DFT results

monoclinic Co3PtSi8 in C2/m was studied in r²SCAN, where its density of electronic states g(E) within roughly 0.4 eV on either side of the Fermi level equals 0.256 states/eV per atom.
monoclinic GeSiW in C2/m (+2.4% biaxial strain in the (010) plane) was studied in LAK, where its density of electronic states g(E) within roughly 0.4 eV on either side of the Fermi level equals 0.161 states/eV per atom.
TaNb2N3 in P-62m was studied in PBEsol, where its density of electronic states g(E) within roughly 0.4 eV on either side of the Fermi level equals 0.200 states/eV per atom.
Within r²SCAN, orthorhombic Nb3O8Ru in Immm is found to have a density of electronic states g(E) within roughly 0.4 eV on either side of the Fermi level of 0.239 states/eV per atom.
Within PBEsol, rhombohedral Cr4MgS6 in R-3 is found to have a density of electronic states g(E) within roughly 0.4 eV on either side of the Fermi level of 0.536 states/eV per atom, a DOS spin polarization near E_F of 2.00 % and a highest spin moment of any atom of 2.488 μ_B.
Within PBEsol, monoclinic C4Ge2Si5Sn in Cm (+0.75% biaxial strain in the (010) plane) is found to have a density of electronic states g(E) within roughly 0.4 eV on either side of the Fermi level of 0.145 states/eV per atom, a strain-induced change in total energy of 1.356 meV atom⁻¹ and an average in-plane stress (tensile positive) of 2.087 GPa.
WMoZn12 in R-3m was studied in PW91 (remark: doubtful), where its density of electronic states g(E) within roughly 0.4 eV on either side of the Fermi level equals 0.375 states/eV per atom and its DOS spin polarization near E_F equals -15.47 %.
Within PBEsol, Co4GeSi3 in P21 (on the lattice of Pt4GeSi3) is found to have a density of electronic states g(E) within roughly 0.4 eV on either side of the Fermi level of 1.041 states/eV per atom.